First-principles data

O-covered Mo(110) (0.50 ML, threefold sites, 2×1), surface Mo atom (bonded to O and 10 Mo, and to Cl of the adsorbate; 1.1 Å below the adsorbate-free surface's top heavy atom) beside reacted HCl (split into Cl (on Mo) and H (on Mo)), θ = 0.89 nm⁻² / r2SCAN on r2SCAN+rVV10 geometries (remark: other products may be lower) / initial-state Bader charge of Mo (no core hole) 0.48 e / Bader charge of Mo with the core hole (hole charge included) 0.04 e